Q: What does DFT-r2SCAN give for the (110) facet of Pt3Fe2Mo (space group P4/mmm) (3.8 Å thin film)?
A: The near-E_F spin polarization is -61.18 % and the largest atomic spin magnetic moment is 3.410 μ_B.

Q: What does DFT-HSE06 give for the (10-10) facet of InPt2Gd (space group P63/mmc) (3.9 Å thin film) (remark: doubtful)?
A: The near-E_F spin polarization is 9.31 %.

Task: estimate the vdW-DF-cx result for FeMnSr3O7 (space group I4mm) (remark: doubtful).
Answer: near-E_F spin polarization -24.50 %

Q: What does DFT-PBEsol give for a Sr-for-Eu substitution in LaEuI4 (space group C2/c) (on 1 of 4 sublattice sites)?
A: The near-E_F spin polarization is 11.87 %, the total magnetic moment per cell is 21.19 μ_B and the largest atomic spin magnetic moment is 6.956 μ_B.

Task: estimate the rev-vdW-DF2 result for MoMgF6 (space group R-3).
Answer: near-E_F spin polarization 100 % and largest atomic spin magnetic moment 1.719 μ_B

Q: What does r2SCAN+rVV10 give for Mn substituting for In in InBi (space group P4/nmm) (1 in 16)?
A: The near-E_F spin polarization is 5.67 %, the total magnetic moment per cell is 4.613 μ_B and the largest atomic spin magnetic moment is 4.537 μ_B.

Task: estimate the DFT-PBEsol result for a Sb-for-Ge substitution (8-fold site) in Co7Ge3Si (space group P3m1) (with 16.7% antimony) (remark: doubtful).
Answer: near-E_F spin polarization -17.04 % and total magnetic moment per cell 3.541 μ_B

Q: What does DFT-HSE06 give for Sb substituting for Cr (site 2 of 2) in Cr4AuGeC2 (space group P-6m2) (1 in 16)?
A: The near-E_F spin polarization is 5.88 % and the largest atomic spin magnetic moment is 2.967 μ_B.

Q: What does DFT-r2SCAN give for SnIrSr5N2 (space group P4/mmm) (remark: not the ground state)?
A: The near-E_F spin polarization is 2.08 % and the largest atomic spin magnetic moment is 0.794 μ_B.

Q: What does vdW-DF give for Pt substituting for Ge in MnCo2Ge (space group Fm-3m) (1 in 8) (remark: doubtful: the result may owe much to the strain of another method's geometry)?
A: The near-E_F spin polarization is 28.58 % and the total magnetic moment per cell is 40.33 μ_B.

Q: What does DFT-r2SCAN give for CrTi3Cu2S8 (space group R-3m) (remark: not the ground state; doubtful)?
A: The near-E_F spin polarization is -24.45 %.

Q: What does DFT-r2SCAN give for a (111) surface slab of RhIr3 (thickness ~9 Å, Fe replacing the outermost Rh atoms)?
A: The near-E_F spin polarization is 4.95 % and the largest atomic spin magnetic moment is 3.454 μ_B.